When MnCo5 in P-3m1 is calculated with r²SCAN, the density is 8.53 g/cm³, the energy above competing phases is 5 meV/atom, the cohesive energy is 4.55 eV/atom and the states at Fermi level is 0.87 per eV per atom. When Nb2NiSi2 in Immm is calculated with r²SCAN, the density is 7.07 g/cm³, the energy above competing phases is -36 meV/atom, the cohesive energy is 6.14 eV/atom and the states at Fermi level is 0.24 per eV per atom. When NbW4 in R-3m is calculated with r²SCAN, the density is 16.93 g/cm³, the energy above competing phases is 2 meV/atom, the cohesive energy is 7.71 eV/atom and the states at Fermi level is 0.37 per eV per atom. When SrSbSe2F in P4/nmm is calculated with rev-vdW-DF2, the density is 5.30 g/cm³, the energy above competing phases is 4 meV/atom and the states at Fermi level is 0.01 per eV per atom. When SrAl3 in P6_3/mmc is calculated with r²SCAN, the density is 3.19 g/cm³, the energy above competing phases is 43 meV/atom, the cohesive energy is 3.37 eV/atom and the states at Fermi level is 0.42 per eV per atom. When Mg2CdSe3 in Cc is calculated with r2SCAN+rVV10, the density is 4.11 g/cm³, the energy above competing phases is 17 meV/atom and the cohesive energy is 3.39 eV/atom. When YCu2ScTe4 in P2/m is calculated with r²SCAN, the density is 5.86 g/cm³, the energy above competing phases is 27 meV/atom and the cohesive energy is 4.11 eV/atom. When PbZr2O2 in I4/mmm is calculated with HSE06, the density is 8.68 g/cm³ and the energy above competing phases is 140 meV/atom. We ran r²SCAN on Pb2HfZrO6 in Cm and found that its density is 8.94 g/cm³, its energy above competing phases is 31 meV/atom and its cohesive energy is 6.20 eV/atom. We ran r2SCAN+rVV10 on Sc3Sb2Se in Immm and found that its density is 5.38 g/cm³, its energy above competing phases is 18 meV/atom, its cohesive energy is 4.84 eV/atom and its states at Fermi level is 0.36 per eV per atom. We ran r²SCAN on Ti5TaC6 in C2/m and found that its density is 6.61 g/cm³, its energy above competing phases is -3 meV/atom, its cohesive energy is 7.40 eV/atom and its states at Fermi level is 0.18 per eV per atom. When BeSO4 in I-4 is calculated with r2SCAN+rVV10, the density is 2.58 g/cm³, the energy above competing phases is -174 meV/atom and the cohesive energy is 5.08 eV/atom. In the lab, it shows a density of 2.54 g/cm³ (298 K, X-ray density, ambient temperature, crystallographic).